Computed values

Compound & Space group & Case & Method & Remark & Calculated energy gap [eV] & experimental value \\
\hline
Co$_4$Y$_3$La & Imm2 & - & r2SCAN & - & 0.00 & - \\
HfY$_2$N$_3$ & P$\bar{3}$m1 & - & WC & - & 0.00 & - \\
rock-salt MgSe & Fm$\bar{3}$m & under uniaxial strain of -1.5% in the [111] direction & DD-r2SCANH & - & 3.28 & unstrained MgSe (zincblende, F-43m): band gap 4.0 eV \\
GaYO$_2$Se & P4mm & - & evGW@r2SCAN & - & 3.32 & - \\
AlNaTe$_2$ & I$\bar{4}$2d & - & MS2 & - & 2.94 & - \\
B2AsSb & R3m & +1.5% uniaxial strain along [1-100] & HSE06 & - & 1.19 & - \\
Sc$_2$Sr$_3$O$_5$Se & P4/mmm & - & HSE06 & - & 4.20 & - \\
NaMg4Sb3 & R-3m & - & DD-RSH-CAM & - & 1.23 & - \\
NiMgO$_2$ & I4$_1$/amd & +2% equibiaxial strain in (001), other strain components zero & LDA & not the ground state & 0.00 & - \\
Pt$_3$RuCa$_2$ & R$\bar{3}$m & - & LDA & - & 0.00 & - \\
PdAu2Zn2 & R-3m & - & HLE17 & - & 0.00 & - \\
AgCaSCl & R$\bar{3}$m & - & r2SCAN+D4 & - & 2.25 & - \\